1. initially bare Ir(111), after adsorbing 1.3 O per nm², removal of one surface atom as Ir(g), 0.76 nm² cell: RPBE//r²SCAN+rVV10 (remark: not checked against measurements; an upper bound) removal energy (at the easiest site found, with any ligands taken from the surface) 7.74 eV
2. initially bare ZrN(100), after adsorbing 19.1 H per nm², removal of one surface atom as NH3(g), 0.84 nm² cell: r²SCAN+rVV10 (remark: not checked against measurements; a rebuilt layer, which a real surface needn't reach; an upper bound) removal energy (at the easiest site found, with any ligands taken from the surface) 1.55 eV
3. Si(111)(2×2) + 1.3 I/nm², adsorbed on the bare adatom–rest-atom surface, removal of one surface atom as SiI2(g), 1.53 nm² cell: HSE06//r²SCAN+rVV10 (remark: not checked against measurements; a rebuilt layer, which a real surface needn't reach; an upper bound) removal energy (at the easiest site found, with any ligands taken from the surface) 4.49 eV
4. H/c-TaN(100) (cubic phase) with 1.3 H atoms nm⁻² adsorbed on the originally clean surface, removal of one surface atom as TaH(g), 0.77 nm² cell: r²SCAN+rVV10 (remark: not checked against measurements; an upper bound; the starting surface has a lower form) removal energy (at the easiest site found, with any ligands taken from the surface) 8.95 eV
5. 4H-SiC(000-1) with each top C singly capped by H, 6.1 H per nm² of which are replaced by Cl, removal of one surface atom as SiCl4(g), 0.98 nm² cell: r²SCAN+rVV10 (remark: not checked against measurements; an upper bound; on the hexagonally stacked one of this polytype's two terraces) removal energy (at the easiest site found, with any ligands taken from the surface) 3.44 eV
6. initially clean Rh(100) after adsorption of 3.5 F atoms per nm², removal of one surface atom as RhF3(g), 1.15 nm² cell: rev-vdW-DF2//r²SCAN+rVV10 (remark: not checked against measurements; an upper bound) removal energy (at the easiest site found, with any ligands taken from the surface) 5.91 eV
7. initially bare anatase TiO2(001), after adsorbing 5.5 HCl per nm², removal of one surface atom as H2O(g), 1.28 nm² cell: r²SCAN+rVV10 (remark: not checked against measurements; a rebuilt layer, which a real surface needn't reach; an upper bound; the starting surface has a lower form) removal energy (at the easiest site found, with any ligands taken from the surface) 1.05 eV
8. rearranged form of bare C54-TiSi2(001), after adsorbing 11.5 O per nm², removal of one surface atom as SiO(g), 1.57 nm² cell: RPBE//r²SCAN+rVV10 (remark: not checked against measurements; a rebuilt layer, which a real surface needn't reach; an upper bound; r2SCAN+rVV10's magnetism here may be an artefact) removal energy (at the easiest site found, with any ligands taken from the surface) 3.33 eV
9. Ge(111), with one Cl on each top Ge atom, after adsorbing 0.8 O per nm², removal of one surface atom as GeCl(g), 1.25 nm² cell: RPBE//r²SCAN+rVV10 (remark: not checked against measurements; a rebuilt layer, which a real surface needn't reach; an upper bound) removal energy (at the easiest site found, with any ligands taken from the surface) 1.70 eV
10. a-Si2N2O surface with 1.7 NH2, 3.4 OH and 3.4 NH per nm², after 6.8 HCl per nm² have adsorbed, removal of one surface atom as NH3(g), 1.18 nm² cell: rev-vdW-DF2//r²SCAN+rVV10 (remark: not checked against measurements; a rebuilt layer, which a real surface needn't reach; an upper bound; one patch of a glass that a learned potential made; the starting surface has a lower form) removal energy (at the easiest site found, with any ligands taken from the surface) 1.60 eV
11. TiO2-ended tetragonal SrTiO3(001) after HF adsorption at 14.9 per nm² on the bare surface, removal of one surface atom as SrF2(g), 1.21 nm² cell: r²SCAN+rVV10 (remark: not checked against measurements; a rebuilt layer, which a real surface needn't reach; an upper bound) removal energy (at the easiest site found, with any ligands taken from the surface) 4.99 eV
12. initially clean Ru(10-10) after adsorption of 13.1 H atoms per nm², removal of one surface atom as Ru(g), 0.92 nm² cell: r²SCAN+rVV10 (remark: not checked against measurements; an upper bound; r2SCAN+rVV10's magnetism here may be an artefact) removal energy (at the easiest site found, with any ligands taken from the surface) 7.93 eV
13. initially clean monoclinic WO3(001) with 1.8 HF per nm² adsorbed, removal of one surface atom as WO2F2(g), 1.08 nm² cell: r²SCAN+rVV10 (remark: not checked against measurements; an upper bound) removal energy (at the easiest site found, with any ligands taken from the surface) 4.78 eV
14. initially bare α-quartz SiO2(0001), closed by siloxane bridges, after replacing 2.8 O per nm² by 2 Cl each, removal of one surface atom as SiCl4(g), 1.44 nm² cell: RPBE//r²SCAN+rVV10 (remark: not checked against measurements; a rebuilt layer, which a real surface needn't reach; an upper bound) removal energy (at the easiest site found, with any ligands taken from the surface) 7.08 eV
15. initially bare Cu2O(111), after adsorbing 0.8 HCl per nm², removal of one surface atom as CuCl(g), 1.24 nm² cell: HSE06//r²SCAN+rVV10 (remark: not checked against measurements; a rebuilt layer, which a real surface needn't reach; an upper bound) removal energy (at the easiest site found, with any ligands taken from the surface) 2.80 eV
16. initially clean Co(0001) after adsorption of 1.6 Cl atoms per nm², removal of one surface atom as Co(g), 0.63 nm² cell: r²SCAN+rVV10 (remark: not checked against measurements; an upper bound) removal energy (at the easiest site found, with any ligands taken from the surface) 6.07 eV
17. initially clean In0.5Ga0.5As(110) after adsorption of 8.2 Cl atoms per nm², removal of one surface atom as InCl(g), 1.46 nm² cell: HSE06//r²SCAN+rVV10 (remark: not checked against measurements; a rebuilt layer, which a real surface needn't reach; an upper bound; the alloy is an ordered stand-in) removal energy (at the easiest site found, with any ligands taken from the surface) 1.00 eV
18. initially clean GaAs(110) after adsorption of 0.7 O atoms per nm², removal of one surface atom as GaO(g), 1.35 nm² cell: HSE06//r²SCAN+rVV10 (remark: not checked against measurements; a rebuilt layer, which a real surface needn't reach; an upper bound) removal energy (at the easiest site found, with any ligands taken from the surface) 6.24 eV
19. GaN(10-10), with one F on each top Ga and one H on each top N, after adsorbing 6.1 HF per nm², removal of one surface atom as GaF3(g), 0.99 nm² cell: HSE06//r²SCAN+rVV10 (remark: not checked against measurements; a rebuilt layer, which a real surface needn't reach; an upper bound) removal energy (at the easiest site found, with any ligands taken from the surface) 1.74 eV